Simulation summary

- Al4As3Sb (space group #160), P = 8 GPa: PBE volume change -9.905 %
- CdGeAs4P2 (space group #187), P = 3 GPa: PBEsol volume change -3.395 %
- Mo3ReS8 (space group #187), P = 1 GPa: PBE+D3(BJ) volume change -1.798 %
- SbNbTe4 (space group #187), P = 2 GPa: PBE+D3(BJ) volume change -5.522 %
- MgZnTe2 (space group #160), P = 1 GPa: PBEsol volume change -2.189 %
- Zr2Nb3C2N3 (space group #160), P = 12 GPa: r2SCAN volume change -3.874 %
- TaMoN2 (space group #187), P = 4 GPa: PBE volume change -1.172 %
- Sr2HfZrO6 (space group #123), P = 2.5 GPa: PBEsol volume change -1.413 %
- EuCo2Al9 (space group #191), P = 15 GPa: PBE volume change -12.42 %
- Rb2Sn2H5Br (space group #123), P = 3 GPa: PBE volume change -12.26 %
- TiTa2Co9 (space group P4/mmm), at 7.5 GPa: PBEsol volume change -2.660 %
- delta2-molybdenum mononitride, P = 7.5 GPa: PBE volume change -2.045 %
- AlVGe2 (space group #160), P = 10 GPa: PBEsol volume change -9.975 %
- MgZnF4 (space group #141), P = 2.5 GPa: PBE volume change -2.088 %
- NaYAsBr (space group #160), P = 8 GPa: LDA volume change -14.91 %
- Mg3ZnO4 (space group #123), P = 20 GPa: PBEsol volume change -9.252 %
- Hf2Ti2VN5 (space group I4/mmm), at 16 GPa: PBEsol volume change -4.886 %
- Ga2SeS (space group #160), P = 6 GPa: PBE+D3(BJ) volume change -11.46 %
- In4AlBN6 (space group P3m1), at 8 GPa: PBEsol volume change -4.704 %
- zirconium titanate (space group #115), P = 5 GPa: PBEsol volume change -2.580 %
- BiFeS3 (space group #160), P = 2 GPa: PBEsol volume change -3.844 %
- Sn2Si3C4Ge (space group R3m), at 1.5 GPa: rev-vdW-DF2 volume change -1.655 %
- Y3Si6N11 (space group #100), P = 4.5 GPa: PBE volume change -3.049 %
- Sb2PI (space group P3m1), at 1.5 GPa: r2SCAN+D3(BJ) volume change -3.741 %